[r²SCAN] interstitial C at the asymmetric 35.4° grain boundary (1 -4 1)/(-11 -4 5) (Σ27) in bcc W, site ranked 70 of 77 from the most stable by a learned potential, 0.78 solute atoms per nm²: shortest C-W distance = 1.94 Å, Bader charge of the C solute = -1.74 e, Voronoi volume of the C solute = 9.4 Å³